compound; space group; case; method; remark; result
IGZO (ZnInGaO4); #160; ordered model, (3 Ga + 1 Zn)-coordinated O site; HSE06; -; "O–Ga distance to the 3 nearest Ga neighbors 1.91 Å; k_stretch(O–Ga) for the 3 nearest Ga atoms 7.0 eV/Å²; nearest-neighbor O–Zn distance 2.54 Å; spring constant for stretching between oxygen and the closest zinc atom -0.8 eV/Å²"
monoclinic gallia; -; threefold (two tetrahedral Ga neighbors) O site; PBEsol; -; "O–Ga distance to the 2 nearest Ga neighbors 1.84 Å; k_stretch(O–Ga) for the 2 nearest Ga atoms 12.2 eV/Å²; interatomic distance r(O–Ga) to the 3rd closest Ga atom 1.94 Å; spring constant for stretching between oxygen and the 3rd closest gallium atom 5.6 eV/Å²"
ZB gallium monoarsenide; -; oxygen dopant on an arsenic site, neutral, 1 unpaired electron, O relaxed off the site; r2SCAN; -; "interatomic distance from O to each of its 3 nearest Ga among the neighbours of O and of its original site 2.00 Å; O–Ga stretching force constant for the 3 nearest Ga atoms among the neighbors of O and of its initial site 4.2 eV/Å²; O–Ga distance (4th nearest Ga among the neighbors of O and of its original site) 3.02 Å; longitudinal spring constant between oxygen and its 4th nearest gallium atom among the neighbors of its relaxed and initial positions -0.1 eV/Å²"
3C-gallium monophosphide; -; oxygen dopant on a phosphorus site, charge -1; HSE06; from a small supercell, whose images affect the defect strongly; "O–Ga distance to the 4 nearest Ga neighbors 2.11 Å; k_stretch(O–Ga) for the 4 nearest Ga atoms 1.9 eV/Å²"